Calculated properties

With DFT-r2SCAN, we obtain for Sr3Mn2O8 (space group R-3m, rhombohedral) an effective mass of electrons of 1.71 mₑ.
With DFT-r2SCAN, we obtain for PbTi2SnO6 (space group P4mm, tetragonal) (biaxially strained by -1.5% in the (110) plane) (remark: doubtful) an effective mass of electrons of 1.01 mₑ.
With SevenNet-l3i5 (machine-learned potential), we obtain for ordered CuIn0.5Al0.5S2 (space group P-3m1, trigonal) a second-order elastic constant C44 of 4.35 GPa and a VRH Poisson's ratio of 0.388.
With PET-OMAD-S (machine-learned potential), we obtain for TaSiC2 (space group R3m, rhombohedral) a bulk modulus B0 of 205 GPa.